With EAM (force field), we obtain for platinum (Fm-3m, no. 225) (+0.5% biaxial strain parallel to (110)) a strain energy of 0.717 meV atom⁻¹ and an avg. in-plane stress (+ = tension) of 1.531 GPa.
With PET-OMAD-S (machine-learned potential), we obtain for InGa6As5Sb2 (Imm2) (-1% biaxial strain in the (001) plane) a strain energy of 1.323 meV atom⁻¹ and an avg. in-plane stress (+ = tension) of -0.858 GPa.
Calculations on Rb2In2PbSn (P4mm, no. 99) (+1.8% [001]/[110] shear strain) with HISS yield a strain energy of 0.190 meV atom⁻¹ and a shear component of the stress tensor of 0.099 GPa.
Calculations on zinc hexafluorozirconate (R-3, no. 148) (uniaxially strained by -1.6% along [0001]) with PBEsol yield a strain energy of 0.614 meV atom⁻¹ and a uniaxial stress (tension positive) of -0.748 GPa.